DFT results

Compound & Space group & System & Method & Surface energy σ [J/m²] \\
\hline
Au2 Sn1(101) slab & I4/mmm, #139 & 6.8 Å film & PBEsol & 0.5 \\